DFT results

| Crystal | Case | Method | Remark | Result |
|---|---|---|---|---|
| isolated neutral Cr–Pb diatomic system | lowest electronic state found, positive when Pb carries the partial positive charge | scalar-relativistic r2SCAN | - | dipole moment μ at an interatomic distance of 0.3 Å -3.15 D; dipole moment μ at an interatomic distance of 0.35 Å 2.92 D; dipole moment μ at an interatomic distance of 0.4 Å 3.05 D; dipole moment μ at an interatomic distance of 0.45 Å 1.70 D; dipole moment μ at an interatomic distance of 0.5 Å -0.26 D; dipole moment μ at an interatomic distance of 0.6 Å -2.92 D |
| wz-GaN with a cation-site Sc concentration of 16.7% | (0001) thin film, in-plane biaxial strain -1%, one Ga₄₀Sc₈N₄₈ quasirandom supercell, homogeneous ferroelectric switching along the path through the planar h-BN-like configuration | LDA | not checked against measurements | barrier height for polarization switching 504.1 meV per formula unit; end-point energy difference of the switching path (final minus initial) at fixed dopant arrangement 0.4 meV per formula unit |